{"formula": "HfBC", "sg": "P63/mmc", "xc": "DFT (PBEsol)", "elastic constant C33 [GPa]": 362.1, "elastic constant C44 [GPa]": 176.6, "Drude plasma energy (mean over directions) [eV]": 7.432, "Drude plasma energy (in the basal plane) [eV]": 7.129, "Drude plasma energy (along c) [eV]": 8.004, "resistivity times mean free path, ρλ (mean over directions) [10⁻¹⁶ Ω m²]": 6.885}
{"formula": "ScHfZr2N", "sg": "P4/mmm", "xc": "DFT (PBEsol)", "elastic constant C33 [GPa]": 240.2, "elastic constant C44 [GPa]": 83.34, "Drude plasma energy (mean over directions) [eV]": 3.610, "Drude plasma energy (in the basal plane) [eV]": 3.760, "Drude plasma energy (along c) [eV]": 3.292, "resistivity times mean free path, ρλ (mean over directions) [10⁻¹⁶ Ω m²]": 12.55}
{"formula": "Cd4SSe2Te", "sg": "I-42m", "xc": "DFT (PBEsol)", "elastic constant C33 [GPa]": 62.73, "elastic constant C44 [GPa]": 22.76, "Poisson's ratio (Hill average)": 0.362, "longitudinal speed of sound in a polycrystal [km/s]": 3.590, "transverse speed of sound in a polycrystal [km/s]": 1.669, "elastic Debye temperature [K]": 183.1}
{"formula": "HfZrN2", "sg": "I41/amd", "xc": "DFT (PBEsol)", "elastic constant C33 [GPa]": 605.1, "elastic constant C44 [GPa]": 124.0, "Poisson's ratio (Hill average)": 0.250, "longitudinal speed of sound in a polycrystal [km/s]": 6.847, "transverse speed of sound in a polycrystal [km/s]": 3.955, "elastic Debye temperature [K]": 577.4}
{"formula": "Bi4P2Se3", "sg": "P-3m1", "xc": "DFT-LDA", "elastic constant C33 [GPa]": 71.70, "elastic constant C44 [GPa]": 45.17, "Poisson's ratio (Hill average)": 0.225}
{"formula": "Cr3S2", "sg": "I4/mmm", "xc": "HSE06+D3(BJ)", "elastic constant C33 [GPa]": 122.3, "elastic constant C44 [GPa]": 3.27, "Poisson's ratio (Hill average)": 0.318}
{"formula": "LaCu3Si", "sg": "P4mm", "xc": "DFT (PBEsol)", "elastic constant C33 [GPa]": 167.0, "elastic constant C44 [GPa]": 54.52, "Drude plasma energy (mean over directions) [eV]": 4.537, "Drude plasma energy (in the basal plane) [eV]": 4.000, "Drude plasma energy (along c) [eV]": 5.455, "resistivity times mean free path, ρλ (mean over directions) [10⁻¹⁶ Ω m²]": 12.27}
{"formula": "YPtZnAl2", "sg": "I4mm", "xc": "DFT (PBEsol)", "elastic constant C33 [GPa]": 158.8, "elastic constant C44 [GPa]": 46.50, "Drude plasma energy (mean over directions) [eV]": 5.355, "Drude plasma energy (in the basal plane) [eV]": 5.558, "Drude plasma energy (along c) [eV]": 4.925, "resistivity times mean free path, ρλ (mean over directions) [10⁻¹⁶ Ω m²]": 11.54}
{"formula": "SrCaZn", "sg": "P4/nmm", "xc": "HSE06 hybrid DFT", "elastic constant C33 [GPa]": 34.51, "elastic constant C44 [GPa]": 10.47, "Poisson's ratio (Hill average)": 0.312, "longitudinal speed of sound in a polycrystal [km/s]": 3.313, "transverse speed of sound in a polycrystal [km/s]": 1.731, "elastic Debye temperature [K]": 174.2}
{"formula": "Zr4Sn2CN", "sg": "P-3m1", "xc": "HSE06 hybrid DFT", "elastic constant C33 [GPa]": 262.8, "elastic constant C44 [GPa]": 96.60, "Poisson's ratio (Hill average)": 0.253, "longitudinal speed of sound in a polycrystal [km/s]": 5.926, "transverse speed of sound in a polycrystal [km/s]": 3.407, "elastic Debye temperature [K]": 434.1}
{"formula": "Y2RhNi", "sg": "P4/mmm", "xc": "r2SCAN meta-GGA", "elastic constant C33 [GPa]": 159.1, "elastic constant C44 [GPa]": 36.40, "Poisson's ratio (Hill average)": 0.337, "longitudinal speed of sound in a polycrystal [km/s]": 4.569, "transverse speed of sound in a polycrystal [km/s]": 2.268, "elastic Debye temperature [K]": 281.2}
{"formula": "TaNb2Mo3", "sg": "P4/mmm", "xc": "HSE06 hybrid DFT", "elastic constant C33 [GPa]": 414.8, "elastic constant C44 [GPa]": 41.63, "Poisson's ratio (Hill average)": 0.374, "longitudinal speed of sound in a polycrystal [km/s]": 5.466, "transverse speed of sound in a polycrystal [km/s]": 2.452, "elastic Debye temperature [K]": 323.7}
{"formula": "Y3PdZn2", "sg": "P4/mmm", "xc": "HSE06 hybrid DFT", "elastic constant C33 [GPa]": 101.8, "elastic constant C44 [GPa]": 36.86, "Poisson's ratio (Hill average)": 0.280, "longitudinal speed of sound in a polycrystal [km/s]": 4.332, "transverse speed of sound in a polycrystal [km/s]": 2.396, "elastic Debye temperature [K]": 281.3}
{"formula": "BaAl4Ge2Si", "sg": "P4/mmm", "xc": "DFT (PBEsol)", "elastic constant C33 [GPa]": 67.55, "elastic constant C44 [GPa]": 11.22, "Poisson's ratio (Hill average)": 0.363, "longitudinal speed of sound in a polycrystal [km/s]": 4.107, "transverse speed of sound in a polycrystal [km/s]": 1.902, "elastic Debye temperature [K]": 229.8}
{"formula": "TaNi4", "sg": "I4/m", "xc": "DFT (PBEsol)", "elastic constant C33 [GPa]": 308.1, "elastic constant C44 [GPa]": 125.6, "Poisson's ratio (Hill average)": 0.343, "longitudinal speed of sound in a polycrystal [km/s]": 5.453, "transverse speed of sound in a polycrystal [km/s]": 2.666, "elastic Debye temperature [K]": 393.5}
{"formula": "TaHfInC", "sg": "P-6m2", "xc": "DFT (PBEsol)", "elastic constant C33 [GPa]": 278.9, "elastic constant C44 [GPa]": 109.4, "Poisson's ratio (Hill average)": 0.243, "longitudinal speed of sound in a polycrystal [km/s]": 4.946, "transverse speed of sound in a polycrystal [km/s]": 2.882, "elastic Debye temperature [K]": 377.2}
{"formula": "MgSrCu2", "sg": "P63/mmc", "xc": "DFT (PBEsol)", "elastic constant C33 [GPa]": 60.31, "elastic constant C44 [GPa]": 16.00, "Poisson's ratio (Hill average)": 0.318, "longitudinal speed of sound in a polycrystal [km/s]": 3.872, "transverse speed of sound in a polycrystal [km/s]": 2.002, "elastic Debye temperature [K]": 236.9}
{"formula": "W4Ru", "sg": "I4/m", "xc": "DFT (PBEsol)", "elastic constant C33 [GPa]": 466.6, "elastic constant C44 [GPa]": 150.5, "Drude plasma energy (mean over directions) [eV]": 5.758, "Drude plasma energy (in the basal plane) [eV]": 5.397, "Drude plasma energy (along c) [eV]": 6.420, "resistivity times mean free path, ρλ (mean over directions) [10⁻¹⁶ Ω m²]": 7.503}
{"formula": "Ga3BN2P2", "sg": "P3m1", "xc": "HSE06 hybrid DFT", "elastic constant C33 [GPa]": 356.0, "elastic constant C44 [GPa]": 67.33, "Poisson's ratio (Hill average)": 0.249, "Vickers hardness (empirical estimate) [GPa]": 12.94, "longitudinal speed of sound in a polycrystal [km/s]": 7.355, "transverse speed of sound in a polycrystal [km/s]": 4.255}
{"formula": "HfZrB4", "sg": "P6/mmm", "xc": "HSE06 hybrid DFT", "elastic constant C33 [GPa]": 479.0, "elastic constant C44 [GPa]": 279.6, "Poisson's ratio (Hill average)": 0.119, "longitudinal speed of sound in a polycrystal [km/s]": 8.374, "transverse speed of sound in a polycrystal [km/s]": 5.507, "elastic Debye temperature [K]": 833.2}
{"formula": "Zr2VMo3N6", "sg": "P312", "xc": "DFT (PBEsol)", "elastic constant C33 [GPa]": 764.6, "elastic constant C44 [GPa]": 244.1, "Poisson's ratio (Hill average)": 0.240, "longitudinal speed of sound in a polycrystal [km/s]": 8.517, "transverse speed of sound in a polycrystal [km/s]": 4.984, "elastic Debye temperature [K]": 756.9}
{"formula": "LuBiO2I2", "sg": "P4mm", "xc": "DFT-LDA", "elastic constant C33 [GPa]": 33.60, "elastic constant C44 [GPa]": 13.47, "Poisson's ratio (Hill average)": 0.242}
{"formula": "NaGaSiO4", "sg": "I-4", "xc": "DFT (PBEsol)", "elastic constant C33 [GPa]": 59.00, "elastic constant C44 [GPa]": 36.39, "Poisson's ratio (Hill average)": 0.281, "longitudinal speed of sound in a polycrystal [km/s]": 5.232, "transverse speed of sound in a polycrystal [km/s]": 2.885, "elastic Debye temperature [K]": 401.1}
{"formula": "α-elemental boron", "sg": "R-3m", "case": "under 2.5 GPa", "xc": "r2SCAN meta-GGA", "elastic constant C33 [GPa]": 645.5, "elastic constant C44 [GPa]": 223.6, "Poisson's ratio (Hill average)": 0.138, "longitudinal speed of sound in a polycrystal [km/s]": 14.27, "transverse speed of sound in a polycrystal [km/s]": 9.249, "elastic Debye temperature [K]": 1568, "experiment": "B (phase not stated) at ambient pressure: Poisson's ratio 0.21, longitudinal speed of sound 14.2 km/s (ceramic, ultrasonic velocity), transverse speed of sound 9 km/s, Debye temperature 1220 K (calorimetric, fit at T near theta/2)"}
{"formula": "Ta2Ti2CN", "sg": "P-3m1", "xc": "HSE06 hybrid DFT", "elastic constant C33 [GPa]": 515.7, "elastic constant C44 [GPa]": 124.0, "Poisson's ratio (Hill average)": 0.227, "longitudinal speed of sound in a polycrystal [km/s]": 6.687, "transverse speed of sound in a polycrystal [km/s]": 3.972, "elastic Debye temperature [K]": 557.3}
{"formula": "Ti3Nb3C4N2", "sg": "P4mm", "xc": "DFT (PBEsol)", "elastic constant C33 [GPa]": 672.5, "elastic constant C44 [GPa]": 167.3, "Poisson's ratio (Hill average)": 0.226, "longitudinal speed of sound in a polycrystal [km/s]": 9.255, "transverse speed of sound in a polycrystal [km/s]": 5.509, "elastic Debye temperature [K]": 834.0}
{"formula": "Mo6IrPt", "sg": "P4/mmm", "xc": "DFT (PBEsol)", "elastic constant C33 [GPa]": 386.6, "elastic constant C44 [GPa]": 167.7, "Poisson's ratio (Hill average)": 0.325, "longitudinal speed of sound in a polycrystal [km/s]": 5.817, "transverse speed of sound in a polycrystal [km/s]": 2.965, "elastic Debye temperature [K]": 400.6}
{"formula": "NiLuZn", "sg": "P-62m", "xc": "DFT (PBEsol)", "elastic constant C33 [GPa]": 122.9, "elastic constant C44 [GPa]": 54.99, "Poisson's ratio (Hill average)": 0.392, "longitudinal speed of sound in a polycrystal [km/s]": 3.717, "transverse speed of sound in a polycrystal [km/s]": 1.569, "elastic Debye temperature [K]": 208.2}
{"formula": "CsCaCO3F", "sg": "P-6m2", "xc": "DFT (PBEsol)", "elastic constant C33 [GPa]": 88.77, "elastic constant C44 [GPa]": 17.38, "Poisson's ratio (Hill average)": 0.328, "longitudinal speed of sound in a polycrystal [km/s]": 4.653, "transverse speed of sound in a polycrystal [km/s]": 2.353, "elastic Debye temperature [K]": 312.4}
{"formula": "SrFeIrP2", "sg": "I-4m2", "xc": "HSE06 hybrid DFT", "elastic constant C33 [GPa]": 118.0, "elastic constant C44 [GPa]": 35.98, "Poisson's ratio (Hill average)": 0.258, "longitudinal speed of sound in a polycrystal [km/s]": 4.933, "transverse speed of sound in a polycrystal [km/s]": 2.819, "elastic Debye temperature [K]": 359.7}
{"formula": "V2Ir3Al", "sg": "P4/mmm", "xc": "DFT (PBEsol)", "elastic constant C33 [GPa]": 391.0, "elastic constant C44 [GPa]": 170.6, "Drude plasma energy (mean over directions) [eV]": 5.780, "Drude plasma energy (in the basal plane) [eV]": 6.072, "Drude plasma energy (along c) [eV]": 5.148, "resistivity times mean free path, ρλ (mean over directions) [10⁻¹⁶ Ω m²]": 7.798}
{"formula": "LuAlB2O6", "sg": "R-3", "xc": "DFT (PBEsol)", "elastic constant C33 [GPa]": 231.4, "elastic constant C44 [GPa]": 81.57, "Poisson's ratio (Hill average)": 0.284, "longitudinal speed of sound in a polycrystal [km/s]": 7.393, "transverse speed of sound in a polycrystal [km/s]": 4.057, "elastic Debye temperature [K]": 636.6}